First-principles data

Calculations on interstitial Cu in monoclinic HfO2 in P21/c (charge +1, no free-carrier scattering, 1e20 defects/cm³, averaged over directions) with HSE06 (partly with r2SCAN force constants) + T-matrix and Boltzmann transport (remark: the same calculation in r2SCAN missed its lab check on dopants that give free carriers; the defect's scattering is probably a little low; the host's anharmonic force constants fit less well than usual; rough, as an atom is too loosely held to be harmonic) yield a lattice thermal conductivity reduction at 300 K of 14 % and a defect-induced thermal resistivity at 300 K of 13 m K/kW.

Calculations on Mo on Zn's site in wurtzite ZnO in P63mc (charge +3, 1 unpaired electron, no free-carrier scattering, 1e20 defects/cm³, averaged over directions) with r2SCAN + T-matrix and Boltzmann transport (remark: this method missed its lab check on dopants that give free carriers; the defect's scattering is probably a little low; leaves out scattering by the defect's spin or reorientation) yield a lattice thermal conductivity reduction at 300 K of 54 % and a defect-induced thermal resistivity at 300 K of 24 m K/kW.